formula & space group & case & experiment & functional & remark & net magnetic moment μ [Bohr magnetons per atom] \\
\hline
MnAuAg(100) surface & I4mm & 8.3 Å film & - & r2SCAN meta-GGA & - & 1.49 \\
Hf4Se & - & (100) film, about 8 Å thick, with Ti for the outermost Hf & - & r2SCAN meta-GGA & - & 0.31 \\
CsCl-type ZrCo(110) surface & - & 11.1 Å film & - & MVS & not the ground state & 0.26 \\
Ca$_2$MnO$_4$ & Pbam & - & - & PBEsol+U & - & 0.43 \\
Zr2VC & P63/mmc & (11-20) surface, 4.8 Å film & - & GGA-PBEsol & - & 0.00 \\
MnIr2Al4 & - & (0001) film, about 13 Å thick (on the ordered crystal's own axes), with Sn for the outermost Al & - & r2SCAN meta-GGA & - & 0.49 \\
Ru$_2$Co(11-20) surface & P-6m2 & 5.3 Å film & - & r2SCAN meta-GGA & doubtful & 1.02 \\
L12 Fe3Pt & Pm-3m & - & saturation moment per atom = 2.2 μB (Cu3Au (L1_2) type, ordered, extrapolated to 0 K, magnetization) & r2SCAN meta-GGA & - & 2.34 \\
Cr3CoTe8 & C2/m & - & - & r2SCAN+rVV10 & - & 0.66 \\
Mn$_4$PSbAs$_2$ & Cm & - & - & GGA-PBEsol & - & 0.76 \\
RhCo$_2$Ni$_2$Al$_5$(101) surface & P4/mmm & 8.4 Å film & - & r2SCAN meta-GGA & - & 0.21 \\
Hf$_6$TiMnPd$_4$ & I4mm & - & - & GGA-PBEsol & not the ground state & 0.21 \\
MnCu$_4$In(10-10) surface & P6$_3$mc & 8.4 Å film & - & r2SCAN meta-GGA & - & 0.69 \\
WV2O6 & P42/mnm & - & - & r2SCAN meta-GGA & - & 0.44 \\
TiVZn$_4$(110) surface & P4/mmm & 3.8 Å film & - & r2SCAN meta-GGA & - & 0.34 \\
NpOS(100) surface & P4/nmm & 9.4 Å film & - & PBEsol+SOC & doubtful: the cells may be in different spin or electronic states, so their differences needn't come from the stated change & 0.88 \\